La8Pd2Se2S3O (C2/m, No. 12)
functional: DFT-r2SCAN
average volume per atom: 26 Å³ per atom

CuRh5Al9 (R3, No. 146), at 6 gigapascals
functional: DFT-r2SCAN
average volume per atom: 15 Å³ per atom

Sn8Ge3C5 (Pm)
functional: DFT-PBEsol
average volume per atom: 19 Å³ per atom

Mo3Ir2Cu3 (R32, No. 155)
functional: DFT-r2SCAN
average volume per atom: 14 Å³ per atom

A15 Cr3Ge, -0.5% [111] uniaxial strain
functional: DFT-r2SCAN
average volume per atom: 12 Å³ per atom

LaNiAs2 (P4/nmm, No. 129), biaxially strained by +2% in the (001) plane
functional: HISS+SOC
average volume per atom: 21 Å³ per atom

SrScFe4Ge4 (C2/m)
functional: DFT-PBEsol
average volume per atom: 16 Å³ per atom

Al2B3N3P2 (R3m, No. 160)
functional: r2SCAN+rVV10
average volume per atom: 10 Å³ per atom